crystal & symmetry & case & functional & remark & result \\
\hline
Br–H bond in gas-phase HBr & - & - & B2GP-PLYP-D3(BJ)//ωB97X-D3(BJ) & not checked against measurements & bond strength (BDE, 0 K) 3.56 eV \\
slab model of the orthorhombic Pca21 Hf$_{0.5}$Zr$_{0.5}$O$_2$ (001) surface (free-standing, 8 cation layers) & - & spontaneous polarization along c, Hf/Zr/Hf/Zr plane sequence, 2 H$_2$O/26 Å² adsorbed on each face, 1 H⁺/26 Å² shifted from the + face to the − face & r2SCAN+rVV10 & not checked against measurements & effective coordination number CN_eff for cation plane 7, starting from the surface with positive polarization charge 6.7; effective coordination number CN_eff for cation plane 8, starting from the surface with positive polarization charge 6.8 \\
a-In–Ga–Zn–O with cation ratio In:Ga:Zn = 1:1:2 & - & Ga atom (bonded to 5 O at 1.85 to 2.14 Å), defect-free, melt-quenched sample 5 & LAK on r2SCAN geometries & such values missed their lab check; a learned potential made the glass & ⁷¹Ga C_Q -20.1 MHz \\
a-Al$_2$O$_3$ surface terminated by OH (7.2 nm⁻²), with Ru(PhEt)(Et-chd) anchored through Ru to the O of a surface O-H group whose H has moved to the Et-chd ligand & - & reaction Ru(PhEt)(Et-chd·H)* + H2 → Ru(Et-chd·H)(H2)* + PhEt (with further changes of bonds), A = 1.11 nm² per cell & r2SCAN+rVV10 & not checked against measurements; a higher saddle may lie on the way; a lower path may exist; one patch of a glass that a learned potential made; the slab has a lower form & barrier height measured from the adsorbed state 0.27 eV; transition-state energy relative to the separated reactants 0.16 eV \\
nitrided SiO$_2$/Si(001) & - & Si atom (bonded to 3 Si at 2.34 to 2.37 Å; 0.0 Å from the defect's centre; 0.3 Å into the Si from the interface) at a Si dangling bond (backed by three Si, a model of the Pb1 centre) (charge -1; 0.3 Å into the Si from the interface) in a stack & PBEsol ΔSCF on HSE06 geometries & atoms' shifts narrowly missed their lab check; one small model of the interface; the frozen core made Si's shifts 12% too large in test molecules & Si 2p BE shift vs. the same atom without the defect -1.44 eV; Si 2p binding-energy shift excluding final-state screening, vs. the same atom with no defect -1.18 eV; final-state term of ΔE$_B$(Si 2p) relative to the same atom in the defect-free model -0.26 eV \\
bare (110) face of RuAl & - & Si atom (in C5H16NSi2; bonded to N and 2 C, and to Ru of the surface) of reacted SiMe3(NHSiMe3) (split into C5H16NSi2 (on Ru) and CH3 (on Ru)), coverage 1.00 × 10¹⁴ cm⁻² & PBEsol ΔSCF on r2SCAN+rVV10 geometries & not checked against measurements; other products may be lower & core-level Si 2p3/2 binding-energy shift (relative to Si bonded to N and 3 C in gaseous SiMe3(NHSiMe3), after adding the adsorbate-free surface's work function) -1.08 eV \\
Si(100)-(2×1) with each dimer carrying OH on one atom and H on the other, OH always on the same side of the row & - & reaction O-H* + MoO2Cl2 → O-MoO2Cl* + HCl (first ligand exchange), A = 1.18 nm² per surface cell & RPBE//r2SCAN+rVV10 & not checked against measurements & pre-reaction adsorption energy, negative when bound 0.29 eV; net reaction energy including product desorption, from separated reactants to separated products 0.47 eV; energy change from separated reactants to products still adsorbed on the surface 0.75 eV; ΔE$_{des}$ of the gaseous product -0.28 eV \\
the gas-phase reaction BF2(OH) → BF(OH) + F & - & - & a collision-limit estimate on ωB97M-V//PBE0-D3(BJ) & not checked against measurements & log10 of an upper bound on the high-pressure rate constant in s⁻¹ at 200 °C -60.7; log10 of an upper bound on the high-pressure rate constant in s⁻¹ at 300 °C -47.1; log10 of an upper bound on the high-pressure rate constant in s⁻¹ at 400 °C -37.5 \\
NiSi (nickel monosilicide) & Pnma & hydrogen displaced off-center from the nickel lattice site & r2SCAN & not checked against measurements & formation energy relative to the most stable H site in the extreme Ni-rich limit, where a native defect has zero formation energy 2.64 eV; formation energy relative to the most stable H site in the extreme Si-rich limit, where a native defect has zero formation energy 0.00 eV; ΔE$_f$ relative to the most stable H site (midpoint chemical potentials) 0.82 eV \\
rutile TiO$_2$ with 2 Al_Ti and 1 V_O per 16-f.u. cell & - & lowest arrangement found, stress-free, space group Fmm2, the ideal rutile cell's axes a ≤ b, single domain at 0 K and fixed strain & LDA & the same calculation in r2SCAN+rVV10 missed its lab check; functionals disagree on whether it's polar; the cell is polar, so this may be a frozen ferroelectric's response; undoped rutile TiO2 comes out much too soft & effective dielectric constant along the c axis over a ±1 MV/cm field range 206; induced polarization along c at 1 MV/cm 18.14 μC/cm2; stored energy density ∫E dP from 0 to 1 MV/cm along c 6.93 J/cm³ \\
hydrogen-passivated Si$_{0.5}$Ge$_{0.5}$(100)-2×1 surface (one H on each dimer atom) & - & C atom (in C2H5; bonded to 3 H and C) of reacted C2H4 (turned into C2H5 (with H from the slab, on Si)), coverage 0.82 × 10¹⁴ cm⁻² & PBEsol ΔSCF on r2SCAN+rVV10 geometries & not checked against measurements; one random arrangement of the alloy; other products may be lower & C 1s core-level shift with respect to C bound to 2 H and another C in gaseous C$_2$H$_4$ -1.54 eV \\
aqueous-phase scission of the silicon–oxygen bond in Si(OSiH$_3$)$_3$-OH (a molecular model for SiO$_2$) by HCl & - & direct reaction with 1 M pre-associated etchant without forming an adduct, 3 extra explicit solvent waters & ωB97M-V/C-PCM//B3LYP-D4 & this method missed its lab check & activation free energy at 25 °C (largest rise from the reactants or any earlier minimum) 76.3 kJ mol⁻¹; log10 of the Eyring rate constant per bond (s⁻¹) at 25 °C and 1 M preassociated etchant -0.6 \\
a-InGaZnO$_4$ at a low density of 5.53 g/cm³ & - & In atom (neighbours O at 2.07, 2.08, 2.14, 2.17, 2.28 and 2.35 Å; nearest metal Zn at 2.90 Å; 3.81 Å from the defect) at interstitial H (charge 0; as H on metal; nearest metals Zn at 1.8 Å, In at 2.2 Å, In at 3.0 Å, Zn at 3.1 Å and Zn at 3.3 Å) & LAK on r2SCAN geometries & a learned potential made the glass; the structure isn't a minimum in HSE06; the isotropic part lacks core polarization; this form is never the stable one in HSE06 & ¹¹⁵In Fermi contact hyperfine coupling -61.9 MHz; A$_{min}$(¹¹⁵In) (hyperfine principal value of smallest magnitude) -60.6 MHz; principal ¹¹⁵In hyperfine coupling constant of intermediate magnitude -62.2 MHz; A$_{max}$(¹¹⁵In) (hyperfine principal value of largest magnitude) -62.8 MHz \\
Ti(NMe2)4 adsorbed on Ru(0001), with a full layer of H in fcc hollows & - & coverage 0.99 per nm², reacted: TiC8H25N4 (with H from the surface, unbound) & rev-vdW-DF2 & not checked against measurements; other products may be lower & E$_{ads}$ for reactive adsorption from the gas phase (negative if exothermic) -1.16 eV \\
bare Co(0001) slab & - & reaction Hf(NMe2)4 → Hf(NMe2)3* + NMe2* (Hf(NMe2)4 = tetrakis(dimethylamido)hafnium) at a full inhibitor layer of bis(dimethylamino)dimethylsilane (bound by SiMe2(NMe2)2 → SiC6H17N2* + ½ H2; 0.7 per nm²), at a gas pressure of 10 Pa, in a 1.47 nm² simulation cell & transition-state theory on r2SCAN+rVV10 & not checked against measurements; an unconfirmed saddle; the inhibitors move aside, over an unknown barrier; with estimated vibrations & Arrhenius activation energy referenced to the adsorbed state at 250 °C 0.45 eV; base-10 logarithm of the Arrhenius A factor for reaction from the adsorbed precursor state in s⁻¹ at 250 °C 13.1; log10 of the first-order rate constant for reaction of the adsorbed species, in s⁻¹, at 250 °C 8.8; log10 of the reverse rate constant in s⁻¹ at 250 °C 4.4; log10 of the forward rate per site in s⁻¹ at 250 °C, ignoring the reverse reaction 4.1 \\
gaseous ZnEt(nPr) & - & name: ethyl(propyl)zinc & ωB97M-V//ωB97X-D3(BJ) & not checked against measurements & adiabatic ionisation energy 8.13 eV \\